First-principles data

orthorhombic Au1 In1 Y2 (space group Amm2)
functional: DFT (r2SCAN)
remark: metallic, and in good metals electrons carry most of the heat
bulk-to-shear modulus ratio: 2.17
longitudinal sound velocity: 3.90 km s⁻¹
speed of sound (transverse waves): 2.08 km s⁻¹
mean sound velocity vm: 2.32 km s⁻¹
characteristic Debye temperature Θ: 234 K
minimum lattice contribution to the thermal conductivity: 0.51 W/mK